## LiYNi₄B₄ (C2)
r2SCAN results
ρ_calc: 5.48 g/cm^3
decomposition energy ΔEd (compound minus competing phases): 80 meV per atom
cohesive energy: 5.31 eV per atom
total DOS at the Fermi energy: 0.15 per eV per atom

## Tl₄ZrS₄ (Cc)
PBE results
ρ_calc: 5.87 g/cm^3
decomposition energy ΔEd (compound minus competing phases): 38 meV per atom
cohesive energy: 3.71 eV per atom

## U4Tc7Si6 (Im-3m)
r2SCAN results
ρ_calc: 10.88 g/cm^3
decomposition energy ΔEd (compound minus competing phases): -82 meV per atom
cohesive energy: 6.11 eV per atom
total DOS at the Fermi energy: 0.49 per eV per atom

## Mn₂SbO₆ (P4₂/mnm)
r2SCAN+U results
ρ_calc: 5.76 g/cm^3
total DOS at the Fermi energy: 0.101 per eV per atom

## LiAg2F6 (Pc)
r2SCAN results
ρ_calc: 4.73 g/cm^3
cohesive energy: 3.05 eV per atom

## KIn₃Br₄ (Pm-3m)
r2SCAN+rVV10 results
ρ_calc: 4.17 g/cm^3
decomposition energy ΔEd (compound minus competing phases): 53 meV per atom
cohesive energy: 2.85 eV per atom

## KFeI₄ (P4/nbm)
r2SCAN+U results
ρ_calc: 3.81 g/cm^3
decomposition energy ΔEd (compound minus competing phases): 52 meV per atom

## VRe₂ (I4/mmm)
PBE results
ρ_calc: 16.35 g/cm^3
decomposition energy ΔEd (compound minus competing phases): 59 meV per atom
cohesive energy: 7.20 eV per atom
total DOS at the Fermi energy: 0.75 per eV per atom

## HfMn₂Rh₃ (P-3m1)
r2SCAN results
ρ_calc: 10.96 g/cm^3
decomposition energy ΔEd (compound minus competing phases): -20 meV per atom
cohesive energy: 5.60 eV per atom
total DOS at the Fermi energy: 0.21 per eV per atom

## KAlSbCl₇ (R3)
PBE results
ρ_calc: 1.94 g/cm^3
decomposition energy ΔEd (compound minus competing phases): 26 meV per atom
cohesive energy: 3.13 eV per atom

## Pd₂Cu (I4/mmm)
r2SCAN results
ρ_calc: 11.07 g/cm^3
decomposition energy ΔEd (compound minus competing phases): 0 meV per atom
cohesive energy: 4.11 eV per atom
total DOS at the Fermi energy: 0.96 per eV per atom

## LaBiF₆ (P-6m2)
r2SCAN results
ρ_calc: 7.20 g/cm^3
decomposition energy ΔEd (compound minus competing phases): 34 meV per atom
cohesive energy: 4.96 eV per atom

## FeSbO₄ (P2₁/c)
r2SCAN+rVV10 results
ρ_calc: 6.08 g/cm^3
decomposition energy ΔEd (compound minus competing phases): -74 meV per atom
cohesive energy: 4.85 eV per atom
experiment: FeSbO4 (rutile, P42/mnm): density = 6 g/cm³ (powder)

## CsLiWO₄ (F-43m)
r2SCAN+rVV10 results
ρ_calc: 4.36 g/cm^3
cohesive energy: 5.59 eV per atom

## CsIO₃ (R3m)
r2SCAN results
ρ_calc: 4.96 g/cm^3
decomposition energy ΔEd (compound minus competing phases): -84 meV per atom
cohesive energy: 3.11 eV per atom
experiment: CsIO3 (cubic, Pm-3m): density = 4.85 g/cm³

## CsVCl3 (P63/mmc)
r2SCAN+rVV10 results
ρ_calc: 3.64 g/cm^3
cohesive energy: 4.03 eV per atom

## ScZr₂NbCo₂ (Fmm2)
PBEsol results
ρ_calc: 7.18 g/cm^3
total DOS at the Fermi energy: 1.18 per eV per atom

## NaRhSnO₄ (Imma)
r2SCAN results
ρ_calc: 5.76 g/cm^3
decomposition energy ΔEd (compound minus competing phases): 20 meV per atom
cohesive energy: 4.57 eV per atom

## BaPbUO₆ (P4/nmm)
r2SCAN results
ρ_calc: 7.37 g/cm^3
decomposition energy ΔEd (compound minus competing phases): 82 meV per atom
cohesive energy: 5.58 eV per atom

## NaZnF3 (Pm-3m)
PBE results
ρ_calc: 3.63 g/cm^3
decomposition energy ΔEd (compound minus competing phases): 67 meV per atom
cohesive energy: 3.56 eV per atom

## tetragonal Ru₂Si₃ (P-4c2)
r2SCAN results
ρ_calc: 6.92 g/cm^3
decomposition energy ΔEd (compound minus competing phases): 27 meV per atom
cohesive energy: 5.92 eV per atom
experiment: density = 6.93 g/cm³ (tetragonal, X-ray density)

## Cs₂FeAuCl₆ (I4/mmm)
r2SCAN+U+rVV10 results
ρ_calc: 4.49 g/cm^3
decomposition energy ΔEd (compound minus competing phases): 66 meV per atom

## Cu₃AuI₆ (C2/m)
r2SCAN+rVV10 results
ρ_calc: 6.24 g/cm^3
decomposition energy ΔEd (compound minus competing phases): 55 meV per atom
cohesive energy: 2.60 eV per atom

## U₂Os₃Si (P6₃/mmc)
r2SCAN results
ρ_calc: 17.58 g/cm^3
decomposition energy ΔEd (compound minus competing phases): -20 meV per atom
cohesive energy: 7.08 eV per atom
total DOS at the Fermi energy: 1.00 per eV per atom